DFT results

[RPBE//rev-vdW-DF2] TiI4 + Si → TiI3 + SiI (all species adsorbed on Si/Ti-terminated Ti5Si3(0001)) (remark: the program warned about an electronic state; only an estimate, as no saddle converged): activation barrier from the separately adsorbed reactants = 0.44 eV
[r2SCAN+rVV10//rev-vdW-DF2] c-[CH(O)CH2CH2CHCHCH2CH2CH]* + O* → c-[CCH(O)CH2CH2CHCHCH2CH2]* + OH* on Ir(100) (remark: the same calculation in rev-vdW-DF2 missed its lab check): activation barrier from the separately adsorbed reactants = 0.87 eV
[optB88-vdW//rev-vdW-DF2] reaction of adsorbed Ni(tmeda)Cl2 with adsorbed Zn to give adsorbed Ni(tmeda)Cl and adsorbed ZnCl on Ni(111), tmeda: tetramethylethylenediamine (remark: the same calculation in rev-vdW-DF2 missed its lab check; only an estimate, as no saddle converged): activation barrier from the separately adsorbed reactants = 0.27 eV
[optB88-vdW//rev-vdW-DF2] AlI2* + CuI* → AlI3* + Cu* reaction on the θ phase of CuAl2, (101) surface, Al/Cu-terminated (remark: the same calculation in rev-vdW-DF2 missed its lab check; a lower path, on which other bonds change too, may exist; only an estimate, as no saddle converged): activation barrier from the separately adsorbed reactants = 0.38 eV
[rev-vdW-DF2] NH3* + Cl* → NH2* + HCl* over Si/Ti-terminated C54-TiSi2(131), axes labelled so that a < b < c (remark: this method missed its lab check; freeing the products takes more than this barrier; a reactant or product has no intact minimum): activation barrier from the separately adsorbed reactants = 2.18 eV
[optB88-vdW//rev-vdW-DF2] the reaction Rh(CH2CHCHCH2)(Cp)* + H* → Rh(CH2CHCHCH2)* + CpH* on Rh(111) precovered with 12.7 H per nm², 1.57 nm² cell (remark: the same calculation in rev-vdW-DF2 missed its lab check on clean surfaces' barriers; an adsorbate's ring lies on the surface, and has nearly left its metal; an adsorbed state may be short-lived; the barrier may be too low, as DFT didn't follow the whole path): activation barrier from the separately adsorbed reactants = 0.74 eV
[optB88-vdW//rev-vdW-DF2] the reaction ScCl3* + H* → ScCl2* + HCl* on Sc/Si-terminated ScSi(010) (axes c < a < b) (remark: the same calculation in rev-vdW-DF2 missed its lab check; freeing the products takes more than this barrier; the path's real top is probably higher; only an estimate, as no saddle converged; a reactant or product has no intact minimum): activation barrier from the separately adsorbed reactants = 3.21 eV
[RPBE//rev-vdW-DF2] elementary step Hf(NH)Br2* + H* → Hf(NH)Br* + HBr* on Hf/N-terminated HfN(100) (remark: freeing the products takes more than this barrier; the path's real top is probably higher; only an estimate, as no saddle converged; a reactant or product has no intact minimum): activation barrier from the separately adsorbed reactants = 2.72 eV
[rev-vdW-DF2] reaction Zr(CH3O)* + H* → Zr* + CH3OH* on Si-terminated ZrSi2(021) (axes c < a < b) (remark: this method missed its lab check; the path's real top is probably higher; only an estimate, as no saddle converged): activation barrier from the separately adsorbed reactants = 2.31 eV
[r2SCAN+rVV10//rev-vdW-DF2] reaction MoO2Br2* + SiCl3* → MoO2Br* + SiBrCl3* on the Si-terminated Mo5Si3(110) surface (remark: the same calculation in rev-vdW-DF2 missed its lab check; only an estimate, as no saddle converged): activation barrier from the separately adsorbed reactants = 1.48 eV
[optB88-vdW//rev-vdW-DF2] surface reaction RuH2(PF3)4* + H* ⟶ RuH(PF3)4* + H2* over Al-terminated RuAl(100) with 13.6 nm⁻² of preadsorbed H, 1.61 nm² cell (remark: the same calculation in rev-vdW-DF2 missed its lab check on clean surfaces' barriers; an adsorbed state may be short-lived; it may split as it lands): activation barrier from the separately adsorbed reactants = 0.32 eV
[RPBE//rev-vdW-DF2] reaction Ru(C6H6)(chd)* + O* → Ru(cyclo[CCHCHCHCHCH])(chd)* + OH* on Ru(10-15) precovered with 5.9 O per nm², 1.69 nm² cell, chd: 1,3-cyclohexadiene (remark: the layer rearranges into a higher form than its reference, and a lower one may exist; an adsorbate's ring lies on the surface, and has nearly left its metal; the search may have missed a lower arrangement of the layer): activation barrier from the separately adsorbed reactants = 1.31 eV
[optB88-vdW//rev-vdW-DF2] Langmuir–Hinshelwood step ZnF(a) + H(a) → Zn(a) + HF(a) on the (111) face of Pt (remark: the same calculation in rev-vdW-DF2 missed its lab check; the path's real top is probably higher; only an estimate, as no saddle converged; the top lies below the separated reactants or products): activation barrier from the separately adsorbed reactants = 0.57 eV
[r2SCAN+rVV10//rev-vdW-DF2] the reaction Zn(C2H5)2* + WOF4* → Zn(C2H5)2F* + WOF3* on W(110) (remark: the same calculation in rev-vdW-DF2 missed its lab check; only an estimate, as no saddle converged; further bonds break past the saddle): activation barrier from the separately adsorbed reactants = 2.35 eV
[r2SCAN+rVV10//rev-vdW-DF2] reaction Ta(Cp)* + H* → Ta* + CpH* on N-terminated ε-TaN(10-11) (remark: the same calculation in rev-vdW-DF2 missed its lab check; only an estimate, as no saddle converged): activation barrier from the separately adsorbed reactants = 4.55 eV
[r2SCAN+rVV10//rev-vdW-DF2] ALD surface step H2* + I* → HI* + H* on Mo(321) with 6.3 nm⁻² of preadsorbed I, 1.11 nm² cell (remark: the same calculation in rev-vdW-DF2 missed its lab check on clean surfaces' barriers; an adsorbed state may be short-lived; only an estimate, as no saddle converged): activation barrier from the separately adsorbed reactants = 1.52 eV, reverse activation barrier from the separately adsorbed products = 0.88 eV